Calculated properties

Si(100)-(2×1) slab with one OH at the same end of every dimer in a row and one H at the opposite end, surface O atom (bonded to 2 H and Si; donating an H bond to O; level with the adsorbate-free surface's top heavy atom) beside reacted HBr (split into Br (with no bond to the surface) and H (on O)), adsorbate coverage of 0.85 per nm² / PBEsol ΔSCF on r2SCAN+rVV10 geometries (remark: its lab check passed, but had no case like this; other products may be lower) / core-level O 1s binding energy (from the vacuum level of the adsorbate-free surface, calibrated to one measured line) 538.12 eV
wurtzite GaN with F replacing N at the 180° domain wall on (10-10), zigzag inversion domain boundary (IDB*), charge state q = +2, one defect per 99 Å² of wall, planar wall motion / PBEsol on r2SCAN+rVV10 geometries (remark: not checked against measurements) / barrier for the same area of wall without the defect 3.305 eV
antipolar o-HfO2 (Pbca) with 3.12% of cation sites occupied by Gd and 3.12% by Nb, fully relaxed, single Hf30GdNbO64 SQS / r2SCAN+rVV10 / effective coordination number of O 3.4 / mean bond length of O 2.131 Å
CH3CHCO* on Co(0001) / rev-vdW-DF2 (remark: this method missed its lab check on binding energies) / harmonic free energy of adsorption at 10 Pa (200 °C) -0.28 eV / harmonic free energy of adsorption at 10 Pa (300 °C) 0.00 eV / harmonic free energy of adsorption at 10 Pa (400 °C) 0.27 eV
CaNi4Sn2 [I4/mcm, #140], r2SCAN-relaxed structure / r2SCAN+SOC + Boltzmann transport with a constant mean free path (remark: the same calculation in r2SCAN missed its lab check; so anisotropic that a polycrystal's value can lie far from the mean) / ordinary weak-field Hall coefficient at 295 K (negative if electron-like) (field along a) -2.04 ×10⁻¹⁰ m³/C / ordinary weak-field Hall coefficient at 295 K (negative if electron-like) (field along c) -4.36 ×10⁻¹⁰ m³/C / ordinary weak-field Hall coefficient at 295 K (negative if electron-like) (averaged over directions) -2.81 ×10⁻¹⁰ m³/C
gaseous SiH3(NiPr2)⁺, doublet, cation of: (diisopropylamino)silane (DIPAS) / ωB97X-D3(BJ) / zero-point energy 6.038 eV
gaseous VF4 / PBE0-D3(BJ) / dipole moment 0.00 D / HOMO energy -8.68 eV / theoretical HOMO-LUMO gap 4.17 eV / zero-point energy 23.6 kJ/mol / standard entropy at 298 K 330 J/(mol K) / harmonic wavenumber of the strongest infrared band 822 cm-1
Al3Sc [Pm-3m], Ta on Sc's site / r2SCAN + defect scattering theory (remark: not checked against measurements) / residual resistivity in the dilute limit 5.72 μΩ cm per at.%
Al2O3 (amorphous, 7.2 surface F per nm²), reaction F* + RuO4 → RuO4F* (bound by one of its O in the place of that F), in-plane cell area 1.11 nm², pressure of the gas 10 Pa / transition-state theory on HSE06-D3(BJ)//r2SCAN+rVV10 (remark: r2SCAN+rVV10 missed its lab check on sticking probabilities; one patch of a glass that a learned potential made; the slab has a lower form) / Arrhenius activation energy of the reaction from the adsorbed state (250 °C) 1.09 eV / log10 of the rate constant of the reaction from the adsorbed state in s⁻¹ (250 °C) 1.6 / log10 of the reverse rate constant in s⁻¹ (250 °C) 10.2 / log10 of the forward rate per site in s⁻¹, ignoring the reverse reaction (250 °C) -2.5
gaseous SiF3(NMe2)⁺, doublet, cation of: (dimethylamino)trifluorosilane / ωB97X-D3(BJ) / Hirshfeld charge on the Si atom 0.73 e / Hirshfeld charge on each F atom -0.13 e / Hirshfeld charge on the dimethylamido ligand 0.67 e / Hirshfeld spin population on the Si atom 0.04 / Hirshfeld spin population on each F atom 0.00 / Hirshfeld spin population on the dimethylamido ligand 0.94
CuAl2 [I4/mcm], S trapped at a vacancy of Al / DFT (r2SCAN) (remark: not checked against measurements) / log10 of the vacancies per host atom needed to trap half of the S (100 °C) -18.7 / log10 of the vacancies per host atom needed to trap half of the S (400 °C) -10.9 / log10 of the vacancies per host atom needed to trap half of the S (800 °C) -7.3
CHCC adsorbed on tetragonal MoSi2(110) with mixed Mo/Si termination / rev-vdW-DF2 / shortest bond from adsorbate C to surface Si 1.88 Å / shortest bond from adsorbate C to surface Mo 2.31 Å / longest C-C bond length within the adsorbate 1.39 Å / C-H bond length within the adsorbate 1.08 Å